Computed values

| Compound | Symmetry | Case | Method | Result |
|---|---|---|---|---|
| CsNp₂Cl₆ | #12 | - | r2SCAN+rVV10 | ΔEf -2.28 eV per atom |
| Ta₄ZnSiC₂ | #187 | - | DFT-r2SCAN | interband contribution to ε2 at 0.5 eV 69; interband contribution to ε2 at 0.75 eV 52; interband contribution to ε2 at 1 eV 45; interband contribution to ε2 at 1.25 eV 35; interband contribution to ε2 at 1.5 eV 29; interband contribution to ε2 at 2 eV 19 |
| wurtzite-stannite copper zinc silicon selenide | - | - | GW (G0W0 from r2SCAN) | quasiparticle renormalization factor Z at the VBM 0.72; quasiparticle weight at the conduction band minimum 0.79 |
| TlAcTeO₆ | #163 | - | DFT-r2SCAN | zz component of the O electric-field-gradient tensor in its principal axis system 9.89 ×10²¹ V/m²; EFG asymmetry parameter η at the O site 0.79; unsigned quadrupole coupling constant (QCC) of O 6.12 MHz; O NQR frequency ν_NQR (highest line) 1.68 MHz |
| Ni₅Zn₂Sb | #139 | - | DFT-r2SCAN | elastic stiffness C11 255 GPa; elastic stiffness C12 127 GPa; elastic stiffness C13 154 GPa; elastic stiffness C33 220 GPa; elastic stiffness C44 94.5 GPa; elastic stiffness C66 89.7 GPa |
| C₃H₃IO₂ | #64 | - | r2SCAN+rVV10 | ΔE_hull 246 meV per atom; atomisation energy per atom 4.55 eV per atom; mass density 2.80 g cm⁻³; formation energy per atom including spin-orbit coupling -0.400 eV per atom |
| NaTlPbCl₆ | #163 | - | r2SCAN+rVV10 | 6s-projected electron count per Tl site in the occupied bands 1.0; DOS-weighted average of E − E_VBM over occupied Tl 6s states -6.03 eV; 6p-projected electron count per Tl site in the occupied bands 1.3; 6s-projected electron count per Pb site in the occupied bands 2.0; DOS-weighted average of E − E_VBM over occupied Pb 6s states -5.55 eV; 6p-projected electron count per Pb site in the occupied bands 1.2 |
| C₂₀H₁₅ClN₂O | #2 | - | r2SCAN+rVV10 shifted to the HSE06 gap | refractive index (589 nm, 44° from c) 1.68; n (λ = 589 nm, E at 17° to a) 2.28; index of refraction at 34° to the b-axis for a wavelength of 589 nm 2.30 |
| Ca4IrGa12 | Im-3m | - | DFT-r2SCAN | mean atoms-in-molecules (AIM) basin volume for Ca 13.2 Å^3; mean atoms-in-molecules (AIM) basin volume for Ir 25.3 Å^3; mean atoms-in-molecules (AIM) basin volume for Ga 20.6 Å^3 |
| praseodymium tetraboride | #127 | - | DFT-r2SCAN | interband contribution to ε2 at 0.5 eV 56; interband contribution to ε2 at 0.75 eV 49; interband contribution to ε2 at 1 eV 31; interband contribution to ε2 at 1.25 eV 16; interband contribution to ε2 at 1.5 eV 9.8; interband contribution to ε2 at 2 eV 7.8 |
| ThOI | #166 | - | DFT-HSE06 | calculated E_gap 0.98 eV |
| tetragonal terbium pyrogermanate | - | - | DFT-r2SCAN | 2p-projected electron count per O site in the occupied bands 5.0; DOS-weighted average of E − E_VBM over occupied O 2p states -1.74 eV |
| Ba₂IrZnN | #123 | - | r2SCAN+rVV10 | modulus of rigidity (G) 32.3 GPa; Young's modulus 83.4 GPa; Poisson ratio (ν) 0.29; mass density 7.28 g cm⁻³; bulk modulus B 58.4 GPa; universal anisotropy index (5G_V/GR + KV/KR − 6) 3.9 |
| Na₃RhF₇ | #8 | - | r2SCAN shifted to the HSE06 gap | refractive index (589 nm, 25° from c) 1.59; refractive index nb at 589 nm 1.73; n (λ = 589 nm, E at 54° to a) 2.37 |
| MgGaAlS₄ | #82 | - | DFT-r2SCAN | zz component of the Mg electric-field-gradient tensor in its principal axis system 0.70 ×10²¹ V/m²; EFG asymmetry parameter η at the Mg site 0.00; unsigned quadrupole coupling constant (QCC) of Mg 3.37 MHz; Mg NQR frequency ν_NQR (highest line) 1.01 MHz; zz component of the Ga electric-field-gradient tensor in its principal axis system -0.048 ×10²¹ V/m²; EFG asymmetry parameter η at the Ga site 0.00 |
| SrCrN₂ | #14 | - | DFT-r2SCAN | average electron effective mass 1.50 m_e |
| Mn₅TiO₁₂ | #12 | - | DFT-HSE06 | maximum magnitude of the atomic-sphere moment μ(Mn) 2.72 Bohr magnetons |
| Ca₂Pd₂P | #71 | - | DFT-r2SCAN | spectral width of the hyperbolic regime 1.02 eV; absorptive part ε2 of the interband dielectric function averaged from 800 to 2500 nm 6.8 |
| silver zinc pyrophosphate | #136 | - | DFT-HSE06 | calculated E_gap 4.04 eV |
| Sr₂FeOsO₆ | #225 | 189Os Mössbauer parameters | DFT-r2SCAN | osmium isomer shift δIS (rel. to Ir-189 source) -0.20 mm/s |
| Zr₃Ni | #63 | - | DFT-r2SCAN | NN Zr–Ni separation 2.62 Å |
| Cs₃Sr₂PuO₆ | #12 | - | DFT-r2SCAN | spacing between the uppermost valence band and the next one of like spin 0.00 eV |
| Y₂TaNi₉ | #123 | - | DFT-r2SCAN | nearest-neighbour Ni–Ni distance 2.53 Å; NN Ta–Ni separation 2.53 Å; NN Y–Ni separation 2.65 Å |
| Ca2Pd4InAs3 | P-4m2 | - | DFT-r2SCAN | bulk modulus 96 GPa |